Simulation summary

| Compound | Space group | System | Theory | Ionization energy [eV] |
|---|---|---|---|---|
| Cs2NaFeF6 | Fm-3m | (110) surface, 9.2 Å film | GGA-PBEsol | 5.71 |